GaBAl6N8 (space group Pm)
functional: PBEsol
remark: doubtful: the cell and its end members may not have kept one structure
formation energy referenced to the Pm phases of GaAl3N4 and BAl3N4: 19.05 meV per atom